La2Cu2GeSn (space group P-6m2) by r²SCAN => unit-cell parameter a 4.439 Å, c-axis lattice parameter 8.313 Å
Zr6Hf3N (space group #36), N-site F (FN), 1 of 4 replaced by r²SCAN+SOC => average DOS within approximately ±0.4 eV of the Fermi level 0.742 states/eV per atom
Hf2Cr3Ir (space group P63/mmc), neutral Hf vacancy, 36-atom cell, from the pure elements by r²SCAN => formation energy E_f 4.29 eV
Ni2Co5Rh (space group #59), (100) facet, 10.1 Å slab by PBEsol => average nearest-neighbour interatomic distance 2.427 Å, slab thickness between the outermost nuclei 8.106 Å, shortest nearest-neighbor distance 2.393 Å
beta-Mn-type Al2Mo3C, Al-site Ni (NiAl), 1 of 8 replaced by WC => average DOS within approximately ±0.4 eV of the Fermi level 0.630 states/eV per atom
Hf5Te8 (space group C2/m), neutral Hf vacancy (site 3 of 3), 26-atom cell, Hf-rich by r²SCAN => formation energy E_f 1.49 eV
GaAl5P6 (space group R3), neutral Al vacancy (site 2 of 3), 48-atom cell, from the pure elements by PET-OMat-S (machine-learned potential) => formation energy E_f 5.04 eV
Sn4RhLa2 (space group #38), (110) facet, 6.5 Å slab by optB88-vdW (remark: doubtful: it includes the strain energy of another functional's geometry) => surface energy 0.84 J/m²
GaIn2BAs4 (space group #25), neutral Ga on the B site (GaB), 32-atom supercell by BEEF-vdW => computed E_gap (HOMO-LUMO) 0.000 eV
Ce2Ru2Al (space group Cmce), (010) surface, 9.9 Å film by r²SCAN+SOC => workfunction 2.38 eV
CrAg3S4 (space group I-42m), neutral Cr vacancy, 32-atom cell, from the pure elements by r²SCAN => formation energy E_f 5.35 eV
Ta3TeS (space group #63) by r²SCAN+D3(BJ) => average bond length from S to its 5 closest atoms 2.554 Å
WTi4 (space group #11), (001) facet, 20.7 Å slab by PBEsol => workfunction 3.49 eV
PtNbS3Se (space group #6), neutral S monovacancy (VS) (site 1 of 3), 24-atom supercell by r²SCAN+D3(BJ) => average DOS within approximately ±0.4 eV of the Fermi level 0.295 states/eV per atom
Cu2RhMg3 (space group #123), (110) facet, 11.1 Å slab by PBEsol (remark: doubtful) => average DOS within approximately ±0.2 eV of the Fermi level 0.492 states/eV per atom
ordered In0.2Al0.8As0.2Sb0.8 (space group #160), (11-20) facet, 8.7 Å slab by r²SCAN+D3(BJ)-ATM => conduction band minimum below the vacuum level 4.03 eV